1. lithium manganese vanadium oxide (Li$_{2}$MnV$_{3}$O$_{8}$) [No. 160]: PBE unit-cell edge length a 5.795 Å, unit-cell edge length c 14.81 Å, density ρ 4.044 g cm⁻³, mean nearest-neighbor separation 1.947 Å, shortest center-to-vertex distance in the V coordination polyhedron 1.895 Å, maximum first-shell V–neighbour separation r$_{max}$ 2.066 Å